crystal & system & functional & number of vacant Se sites left & number of vacant W sites left & number of atoms left out of place (interstitial, shifted or on another element's site) & number of atoms that took a like atom's site & final distance of the struck atom from its site [Å] \\
\hline
WSe2 & W primary knock-on atom (PKA), 2H polytype (6 Se neighbours), 150-atom box at 0 K on the r2SCAN+rVV10 lattice, knock-on velocity parallel to [1 -0.71 -0.29 -0.73], 24° from head-on at a bonded neighbour, clearing the Se atom 2.3 Å ahead by 1.0 Å, single 27.1 eV knock-on run & r2SCAN molecular dynamics & 0.00 & 0.00 & 2 & 0.00 & 3.4 \\